Computed values

4H-Ge, ε$_{biax}$ = +3% in the (10$\bar{1}$0) plane, all other strains zero / GFN1-xTB (tight binding) / lowest optical phonon at the zone centre (negative if imaginary): 43.27 cm⁻¹
trigonal ordered Cd$_{0.5}$Zn$_{0.5}$Te [P3m1] / HSE06@PBE / computed smallest direct gap: 1.332 eV
monoclinic CoMnV$_{2}$O$_{7}$ [C2], +3% [010] uniaxial strain / rev-vdW-DF2 / net magnetic moment: 0.7 μB/atom
hexagonal Y$_{2}$NF$_{2}$Br [P$\bar{6}$m2], pressure: 1.5 GPa / PET-OMAD-S (machine-learned potential) / volume: 17 Å³/atom